When Ge-site Pb (Pb_Ge) (next to 4 Pd and 5 Pt) in monoclinic PdPtGe (space group Cm, no. 8) (1-in-9 replacement) is calculated with PBEsol, the substitution energy E_sub is 2.05 eV.
When Co2Pd (space group P-3m1) is calculated with RPBE, the magnetic moment is 1.28 μB per atom.